Nb2Ta4AsPC4 [Cm, No. 8] | LAK (remark: doubtful: it includes the strain energy of another functional's geometry) | energy of mixing from Ta2NbPC2 and Ta2NbAsC2 in the Pm structure -1.289 meV/atom